First-principles data

compound, system, theory, remark, result
near-interface Si dangling bond with two O and one Si back-bonds at SiO2 on Si(111), "1.4 Å into the amorphous SiO2 from interface 1, total charge 0, reaction: Si• + NH3 → Si-NH2 + H", LC-ωPBE + transition-state theory with a kT/h prefactor, "one path at one site in one model; the released atom ends up bonded, not free; an end point may not be fully relaxed; more than one step, with one saddle converged; not checked against measurements", log10 of the ZPE-corrected forward rate constant in s⁻¹ at 125 °C 10.3; log10 of the ZPE-corrected forward rate constant in s⁻¹ at 400 °C 11.6
O vacancy near the interface of HfO2/SiO2 on the Si(001) substrate, "2.1 Å into the amorphous SiO2 from interface 3, the second interface of SiO2 with HfO2, total charge 0, reaction: Si-Si + H2 → Si-H + H-Si", HSE06 + transition-state theory with a kT/h prefactor, one path at one site in one model; may include a change elsewhere in the stack; not checked against measurements, "log10 of the ZPE-corrected forward rate constant in s⁻¹ at 125 °C -11.4; log10 of the ZPE-corrected forward rate constant in s⁻¹ at 400 °C -1.2; log10(k_reverse [s⁻¹]) at 125 °C, incl. ZPE -29.9; log10(k_reverse [s⁻¹]) at 400 °C, incl. ZPE -12.2"
regular Si–O bond near the a-SiO2/a-InGaZnO4 interface (model 2), "2.1 Å into the amorphous SiO2 from interface 1, total charge 0, reaction: Si-O + H2 → Si-H + H-O", HISS + transition-state theory with a kT/h prefactor, one path at one site in one model; may include a change elsewhere in the stack; the reactants have a lower arrangement; not checked against measurements, log10 of the ZPE-corrected forward rate constant in s⁻¹ at 125 °C -20.9; log10 of the ZPE-corrected forward rate constant in s⁻¹ at 400 °C -6.8
an O vacancy near the interface of amorphous HfO2 on amorphous SiO2, "0.3 Å into the amorphous HfO2 from interface 1, total charge +1, reaction: H in the O vacancy → the vacancy + H on a nearby anion", r2SCAN + transition-state theory with a kT/h prefactor, one path at one site in one model; not checked against measurements, log10 of the ZPE-corrected forward rate constant in s⁻¹ at 125 °C -13.8; log10 of the ZPE-corrected forward rate constant in s⁻¹ at 400 °C -2.6
an O vacancy near the interface of amorphous Al2O3 on amorphous InGa3Zn2O8, "0.8 Å into the amorphous InGa3Zn2O8 from interface 2, total charge +1, reaction: H in the O vacancy → the vacancy + H on a nearby anion", r2SCAN + transition-state theory with a kT/h prefactor, one path at one site in one model; not checked against measurements, "log10 of the ZPE-corrected forward rate constant in s⁻¹ at 125 °C -10.2; log10 of the ZPE-corrected forward rate constant in s⁻¹ at 400 °C -0.5; log10(k_reverse [s⁻¹]) at 125 °C, incl. ZPE 4.5; log10(k_reverse [s⁻¹]) at 400 °C, incl. ZPE 8.2"
regular Al-O bond near the interface of Al2O3 on cation-terminated In0.5Ga0.5As(001), "1.3 Å into the amorphous Al2O3 from interface 1, the upper cation-terminated (001) face of In0.5Ga0.5As against Al2O3, total charge 0, reaction: among the atoms of Al-O + H2, a step that breaks Ga-O, O-Al, O-Al and H-H and forms Ga-H, In-O and O-H", HISS + transition-state theory with a kT/h prefactor, one path at one site in one model; a more direct path may be much lower; the start differs between HSE06 and r2SCAN; not checked against measurements, log10 of the ZPE-corrected forward rate constant in s⁻¹ at 125 °C -16.5; log10 of the ZPE-corrected forward rate constant in s⁻¹ at 400 °C -4.3
an O vacancy near the interface of amorphous Al2O3 on amorphous InGaZnO4, "1.6 Å into the amorphous InGaZnO4 from interface 2, total charge 0, reaction: the O vacancy + H2 → 2 H on its cations", r2SCAN+rVV10 + transition-state theory with a kT/h prefactor, one path at one site in one model; not checked against measurements, "log10 of the ZPE-corrected forward rate constant in s⁻¹ at 125 °C -0.6; log10 of the ZPE-corrected forward rate constant in s⁻¹ at 400 °C 5.1; log10(k_reverse [s⁻¹]) at 125 °C, incl. ZPE 2.0; log10(k_reverse [s⁻¹]) at 400 °C, incl. ZPE 6.7"
vacant O site near the amorphous HfO2/monolayer MoS2 interface, "1.1 Å into the amorphous HfO2 from interface 1, total charge +1, reaction: H in the O vacancy → the vacancy + H on a nearby anion", r2SCAN+rVV10 + transition-state theory with a kT/h prefactor, one path at one site in one model; may include a change elsewhere in the stack; not checked against measurements, log10 of the ZPE-corrected forward rate constant in s⁻¹ at 125 °C 1.5; log10 of the ZPE-corrected forward rate constant in s⁻¹ at 400 °C 6.4
a Si dangling bond (backed by three C) near the interface of SiO2 on the polar faces of 4H-SiC, "0.8 Å into the 4H-SiC from interface 1, the Si face, (0001), of 4H-SiC against SiO2, total charge 0, reaction: Si• + H2 → Si-H + H", RPBE + transition-state theory with a kT/h prefactor, "one path at one site in one model; the released atom ends up bonded, not free; the same calculation in HSE06 missed its lab check", "log10 of the ZPE-corrected forward rate constant in s⁻¹ at 125 °C 2.7; log10 of the ZPE-corrected forward rate constant in s⁻¹ at 400 °C 7.1; log10(k_reverse [s⁻¹]) at 125 °C, incl. ZPE -6.0; log10(k_reverse [s⁻¹]) at 400 °C, incl. ZPE 2.0"
"unsaturated bond on a Ge atom bonded to three other Ge atoms, close to the interface of GeO2 on Ge(001)", "1.5 Å into the Ge from interface 2, total charge 0, reaction: Ge• + H2 → Ge-H + H", RPBE + transition-state theory with a kT/h prefactor, "one path at one site in one model; the released atom ends up bonded, not free; not checked against measurements", log10 of the ZPE-corrected forward rate constant in s⁻¹ at 125 °C -1.7; log10 of the ZPE-corrected forward rate constant in s⁻¹ at 400 °C 4.5
regular Si-N bond near the interface of Si3N4 on the polar faces of GaN, "1.1 Å into the amorphous Si3N4 from interface 2, the N face, (000-1), of GaN against Si3N4, total charge 0, reaction: Si-N + H2 → Si-H + H-N", HISS + transition-state theory with a kT/h prefactor, one path at one site in one model; the bonds that change differ from those named; not checked against measurements, "log10 of the ZPE-corrected forward rate constant in s⁻¹ at 125 °C -17.5; log10 of the ZPE-corrected forward rate constant in s⁻¹ at 400 °C -4.9; log10(k_reverse [s⁻¹]) at 125 °C, incl. ZPE -17.4; log10(k_reverse [s⁻¹]) at 400 °C, incl. ZPE -4.8"
a Si dangling bond (backed by three Si) near the interface of Si2N2O on Si(001), "1.0 Å into the Si from interface 2, total charge 0, reaction: Si-H → bare Si + H on a nearby anion", RPBE + transition-state theory with a kT/h prefactor, one path at one site in one model; the same calculation in HSE06 missed its lab check, "log10 of the ZPE-corrected forward rate constant in s⁻¹ at 125 °C -18.9; log10 of the ZPE-corrected forward rate constant in s⁻¹ at 400 °C -5.7; log10(k_reverse [s⁻¹]) at 125 °C, incl. ZPE -2.9; log10(k_reverse [s⁻¹]) at 400 °C, incl. ZPE 3.8"
a regular Si-Si bond near the interface of SiO2 on Si0.5Ge0.5(001) strained to Si, "1.6 Å into the Si0.5Ge0.5 from interface 1, total charge 0, reaction: Si-Si + H2 → Si-H + H-Si", r2SCAN + transition-state theory with a kT/h prefactor, one path at one site in one model; the reactants have a lower arrangement; not checked against measurements, log10 of the ZPE-corrected forward rate constant in s⁻¹ at 125 °C -5.9; log10 of the ZPE-corrected forward rate constant in s⁻¹ at 400 °C 2.0
threefold-coordinated Si with a dangling bond and three Si neighbours near the interface of SiO2 with Si0.75Ge0.25(001) pseudomorphically strained to Si, "0.8 Å into the Si0.75Ge0.25 from interface 2, total charge 0, reaction: Si-H + H′2 → Si-H′ + HH′", r2SCAN+rVV10 + transition-state theory with a kT/h prefactor, one path at one site in one model; the same calculation in HSE06 missed its lab check, "log10 of the ZPE-corrected forward rate constant in s⁻¹ at 125 °C -17.7; log10 of the ZPE-corrected forward rate constant in s⁻¹ at 400 °C -4.9; log10(k_reverse [s⁻¹]) at 125 °C, incl. ZPE -17.7; log10(k_reverse [s⁻¹]) at 400 °C, incl. ZPE -4.9"
an O vacancy near the interface of amorphous HfO2 on amorphous Al2O3, "1.9 Å into the amorphous Al2O3 from interface 1, total charge 0, reaction: the O vacancy + H2 → 2 H on its cations", r2SCAN + transition-state theory with a kT/h prefactor, one path at one site in one model; not checked against measurements, "log10 of the ZPE-corrected forward rate constant in s⁻¹ at 125 °C 3.7; log10 of the ZPE-corrected forward rate constant in s⁻¹ at 400 °C 7.7; log10(k_reverse [s⁻¹]) at 125 °C, incl. ZPE -11.8; log10(k_reverse [s⁻¹]) at 400 °C, incl. ZPE -1.5"
regular Hf-O bond near the a-HfO2/a-InGaZnO4 interface, "1.5 Å into the amorphous HfO2 from interface 2, total charge 0, reaction: Hf-O + H2 → Hf-H + H-O", HSE06 + transition-state theory with a kT/h prefactor, one path at one site in one model; an end point may not be fully relaxed; not checked against measurements, "log10 of the ZPE-corrected forward rate constant in s⁻¹ at 125 °C 3.6; log10 of the ZPE-corrected forward rate constant in s⁻¹ at 400 °C 7.6; log10(k_reverse [s⁻¹]) at 125 °C, incl. ZPE 8.9; log10(k_reverse [s⁻¹]) at 400 °C, incl. ZPE 10.8"
normal Al-O bond near the interface of amorphous Al2O3 on bixbyite In2O3(001), "0.4 Å into the amorphous Al2O3 from interface 1, total charge 0, reaction: Al-O + H2 → Al-H + H-O", HSE06 + transition-state theory with a kT/h prefactor, one path at one site in one model; the bonds that change differ from those named; not checked against measurements, log10 of the ZPE-corrected forward rate constant in s⁻¹ at 125 °C -2.2; log10 of the ZPE-corrected forward rate constant in s⁻¹ at 400 °C 4.2
Si dangling bond back-bonded to two Si and one O near the HfO2/Si(001) interface, "0.6 Å into the Si from interface 2, the lower (001) face of Si against HfO2, total charge 0, reaction: Si• + H2 → Si-H + H", HISS + transition-state theory with a kT/h prefactor, "one path at one site in one model; the released atom ends up bonded, not free; the same calculation in HSE06 missed its lab check", "log10 of the ZPE-corrected forward rate constant in s⁻¹ at 125 °C 5.8; log10 of the ZPE-corrected forward rate constant in s⁻¹ at 400 °C 8.9; log10(k_reverse [s⁻¹]) at 125 °C, incl. ZPE 6.0; log10(k_reverse [s⁻¹]) at 400 °C, incl. ZPE 9.0"